Computed values

Within Boltzmann equation in r²SCAN, with Rb's mass set to 204.4, tetragonal Rb2ZnSiTe4 in I-42m (temperature: 300, mass of: Rb, mass: 204.4) is found to have a share of the lattice thermal conductivity that is tunnelling between modes at 300 K by the Boltzmann equation in r2SCAN, with one element's mass changed of 8.16 %, a share of the heat-carrying phonons' scattering that is by four-phonon collisions at 300 K by the Boltzmann equation in r2SCAN, with one element's mass changed of 14.1 %, a free path beyond which half of the heat is carried at 300 K by the Boltzmann equation in r2SCAN, with one element's mass changed of 8.9 nm, a lattice thermal conductivity along a at 300 K by the Boltzmann equation in r2SCAN, with one element's mass changed of 0.54 W/(m K), a lattice thermal conductivity along b at 300 K by the Boltzmann equation in r2SCAN, with one element's mass changed of 0.54 W/(m K) and a lattice thermal conductivity along c at 300 K by the Boltzmann equation in r2SCAN, with one element's mass changed of 1.60 W/(m K).

Within the Boltzmann equation for a metal (r²SCAN, scaled by Ziman's formula, with PBEsol's spin-orbit correction), BaTaO3 in Pm-3m (spin-orbit: if heavy) is found to have a phonon-limited resistivity at 77 K by Ziman's formula of 0.74 μΩ cm.

Within HSE, orthorhombic CdSbAs in I212121 is found to have a calculated least direct gap of 1.29 eV.

Within r²SCAN, orthorhombic Sc6Ag5 in Immm is found to have a formation energy of -0.16 eV/atom.

hexagonal Sc2SnTe in P63/mmc was studied in r²SCAN+rVV10, where its volume equals 25.5 Å³/atom.

hexagonal Cu7Ge2 in P-62m was studied in r²SCAN, where its ratio of the second-greatest to the greatest of the three principal plasma energies equals 0.98, its share of sunlight that a flat surface absorbs equals 26 %, its transmittance of daylight through a film 10 nm thick equals 25 %, its plasmonic quality −ε1/ε2 at 633 nm equals 0.67, its reflectance at 633 nm equals 65 % and its contrast of the reflectance between polarisations at 633 nm equals 21 points.

tetragonal YbZrSb in P4/nmm was studied in r²SCAN, where its net magnetic moment equals 0.00 μB/atom.

Within r²SCAN+rVV10, trigonal KGaAl2SnP4 in P3m1 is found to have a shear modulus of 33 GPa and a Young's modulus of 83 GPa.

The (001) surface of orthorhombic CsBaBiUO7 in Imma was studied in r²SCAN, where its surface energy equals 0.98 J/m2.

Within HSE, BeSe in P63/mmc is found to have a volume of 14.6 Å³/atom.

Within AMSET without the carriers' screening of phonons (r²SCAN's bands fitted to HSE06's, with spin-orbit coupling), rhombohedral Ga2GeTe2 in R3m (temperature: 600, bands: hse06, carriers: electrons, doping: 19) is found to have a Seebeck coefficient with 10¹⁹ electrons per cm³ at 600 K by AMSET of -309 μV/K, a peak power factor with electrons at 600 K by AMSET of 29.4 μW/(cm K²), a peak power factor with electrons at 600 K by AMSET along the best axis of 35.3 μW/(cm K²), a ratio of the best axis's peak power factor with electrons at 600 K by AMSET to the worst axis's at that doping of 3.2 and a peak figure of merit with electrons at 600 K for an assumed lattice of 1.09.

tetragonal MnSnGeO6 in P42nm was studied in r²SCAN+U, where its shear modulus equals 122 GPa and its Young's modulus equals 311 GPa.

Within HSE, Be2AlPN4 in Pc is found to have a lattice thermal conductivity in its best direction at 300 K by the Boltzmann equation in HSE06 of 95.31 W/(m K).

TiWO5 in P21/c was studied in r²SCAN, where its volume equals 11.2 Å³/atom.

Within r²SCAN, orthorhombic SnTa2O6 in Pnma is found to have a formation energy of -2.69 eV/atom.

trigonal MgS2O6Cl2 in P-3 was studied in optB86b-vdW, where its net magnetic moment equals 0.00 μB/atom.

Within r²SCAN+rVV10, the (110) surface of chalcopyrite BeSiP2 is found to have an ionization energy of 5.85 eV.

Li2PdSi in F-43m was studied in r²SCAN, where its bulk modulus equals 90 GPa.

Within phonons alone in r²SCAN, at 300 K, trigonal DyLuZn2Ga2 in P3m1 is found to have a mean free path of electrons at 300 K of 27.0 nm.

Within r²SCAN+rVV10, Pd5TlTe2 in I4/mmm is found to have a volume of 20.3 Å³/atom.

beta-divanadium pentoxide was studied in r²SCAN+rVV10, where its shear modulus equals 48 GPa and its Young's modulus equals 115 GPa.

orthorhombic Nb3W in Cmmm was studied in r²SCAN, where its bulk modulus equals 200 GPa.

monoclinic Cs4Tl2Ti2O7 in P21/c was studied in r²SCAN, where its shear modulus equals 8 GPa and its Young's modulus equals 22 GPa.

Within HSE, rhombohedral MgPtO3 in R-3 is found to have a calculated least direct gap of 3.95 eV.